Computed values

RuPt3Ni2 in #12 by DFT-PBE → magnetization M 0.3 μ_B/atom